Task: estimate the HSE06 result for a near-interface Ge dangling bond with three Ge back-bonds at HfO₂/Ge(001) (0.7 Å into the Ge from interface 2, the lower (001) face of Ge against HfO2, total charge 0, reaction: among the atoms of Ge• + HCl, a step that breaks Ge-Ge, Hf-O and O-H and forms Ge-H and Hf-Cl) (remark: one path at one site in one model; an end point may not be fully relaxed; the path dips below its end; the products have a lower arrangement; not checked against measurements).
Answer: ΔEFS vs. DB⁰ + HCl(g) 0.82 eV